Computed values

Calculations on monoclinic calcium selenide Ca6Se5 (C2/m, monoclinic) with HSE06 yield a density of 3.411 g/cm³, a mean distance to the nearest neighbour of 2.953 Å, a lattice constant a of 7.235 Å, a lattice constant b of 12.53 Å, a lattice constant c of 7.236 Å and a β of the conventional cell of 109.5 °. With r2SCAN, we obtain for Si7Ge (P-43m) a density of 2.734 g/cm³, a mean distance to the nearest neighbour of 2.364 Å, a lattice constant a of 5.469 Å, a mean distance from Ge to its 4 nearest neighbours of 2.391 Å and a mean distance from Si to its 4 nearest neighbours of 2.365 Å. With HSE06, we obtain for trigonal potassium silver rhodium hydride K2AgRhH6 (P-3m1, trigonal) a density of 3.168 g/cm³, a mean distance to the nearest neighbour of 1.950 Å, a lattice constant a of 5.781 Å, a lattice constant c of 5.343 Å and a mean distance from the K site to its 9 nearest neighbours of 2.879 Å. With r2SCAN, we obtain for K2AcSbSe4 (P2/m) a density of 4.799 g/cm³, a mean distance to the nearest neighbour of 3.068 Å, a lattice constant a of 7.616 Å, a lattice constant b of 4.405 Å, a lattice constant c of 8.072 Å and a β of the conventional cell of 108.4 °. With r2SCAN, we obtain for trigonal intermetallic PtCu2 (P-3m1, trigonal) a density of 13.71 g/cm³, a mean distance to the nearest neighbour of 2.548 Å, a lattice constant a of 2.675 Å, a lattice constant c of 6.300 Å and a mean distance from the Cu site to its 12 nearest neighbours of 2.626 Å. With r2SCAN, we obtain for trigonal InB3P3As (P3m1, trigonal) a density of 4.181 g/cm³, a mean distance to the nearest neighbour of 2.038 Å, a lattice constant a of 3.197 Å, a lattice constant c of 14.14 Å and a mean distance from the B site to its 4 nearest neighbours of 1.981 Å. With r2SCAN, we obtain for trigonal Pb4SSeTe2 (P3m1, trigonal) a density of 6.356 g/cm³, a mean distance to the nearest neighbour of 2.983 Å, a lattice constant a of 5.325 Å, a lattice constant c of 12.71 Å and a mean distance from the Pb site to its 4 nearest neighbours of 3.064 Å. With PBEsol, we obtain for orthorhombic erbium tungsten oxide ErWO4 (Cmmm, orthorhombic) a density of 8.940 g/cm³, a mean distance to the nearest neighbour of 1.987 Å, a lattice constant a of 6.835 Å, a lattice constant b of 6.995 Å, a lattice constant c of 3.225 Å and a mean distance from the Er site to its 6 nearest neighbours of 2.242 Å. With r2SCAN, we obtain for rhombohedral TaSi3C4 (R3m, rhombohedral) a density of 5.750 g/cm³, a mean distance to the nearest neighbour of 1.920 Å, a lattice constant a of 3.143 Å, a lattice constant c of 31.72 Å and a mean distance from the Ta site to its 4 nearest neighbours of 2.067 Å. Calculations on orthorhombic intermetallic Nb5Pt (Cmmm, orthorhombic) with PBEsol yield a density of 10.74 g/cm³, a mean distance to the nearest neighbour of 2.772 Å, a lattice constant a of 4.579 Å, a lattice constant b of 13.44 Å, a lattice constant c of 3.312 Å and a mean distance from the Nb site to its first shell of neighbours of 2.969 Å. Calculations on rhombohedral sodium rubidium thallium chloride NaRb2TlCl6 (R-3, rhombohedral) with r2SCAN yield a density of 3.465 g/cm³, a mean distance to the nearest neighbour of 2.761 Å, a lattice constant a of 7.542 Å, a lattice constant c of 17.83 Å and a mean distance from the Na site to its 6 nearest neighbours of 2.747 Å. With r2SCAN, we obtain for triclinic ScPOTeSe2 (P1, triclinic) a density of 3.951 g/cm³, a mean distance to the nearest neighbour of 1.992 Å, a lattice constant a of 5.052 Å, a lattice constant b of 6.112 Å, a lattice constant c of 6.276 Å and a mean distance from the Sc site to its first shell of neighbours of 1.976 Å. With r2SCAN, we obtain for BaZn3In (I4mm) a density of 6.233 g/cm³, a mean distance to the nearest neighbour of 2.827 Å, a lattice constant a of 4.668 Å, a lattice constant c of 10.96 Å and a mean distance from the Zn site to its first shell of neighbours of 2.677 Å. Calculations on tetragonal lanthanum nickel oxide La2NiO2 (I4/mmm, tetragonal) with r2SCAN yield a density of 6.018 g/cm³, a mean distance to the nearest neighbour of 2.570 Å and a mean distance from Ni to its 22 nearest neighbours of 3.747 Å. Calculations on rhombohedral scandium gallium aluminum nitride Sc2Ga2AlN5 (R3m, rhombohedral) with r2SCAN yield a density of 4.372 g/cm³, a mean distance to the nearest neighbour of 1.960 Å, a lattice constant a of 3.262 Å, a lattice constant c of 40.35 Å and a mean distance from the Sc site to its 4 nearest neighbours of 2.060 Å. With r2SCAN, we obtain for tetragonal strontium aluminum palladium germanide SrAlPdGe2 (I-4m2, tetragonal) a density of 6.118 g/cm³, a mean distance to the nearest neighbour of 2.716 Å, a lattice constant a of 4.252 Å, a lattice constant c of 11.00 Å and a mean distance from the Al site to its 4 nearest neighbours of 2.577 Å.